| Formula | Symmetry | Case | Method | Result |
|---|---|---|---|---|
| Nb3TaN4 | P-6m2, #187 | on the lattice of Nb3VN4 | LDA | density of states within about 0.2 eV of the Fermi level 0.186 states/eV per atom |
| antifluorite magnesium stannide | - | +2% biaxial strain in the (001) plane, other dimensions held | GGA-PBEsol | density of states within about 0.2 eV of the Fermi level 0.095 states/eV per atom; energy relative to the unstrained cell 6.260 meV/atom; mean in-plane stress, positive in tension 1.859 GPa |